DFT results

anisotropic Eliashberg theory in PBEsol, with spin-orbit coupling run on HgPo in Fm-3m finished: superconducting critical temperature from the anisotropic Eliashberg equations with spin-orbit interaction = 4.0 K
anisotropic Eliashberg theory in PBEsol, with spin-orbit coupling run on D022 TlPd3 finished: superconducting critical temperature from the anisotropic Eliashberg equations with spin-orbit interaction = 0.0 K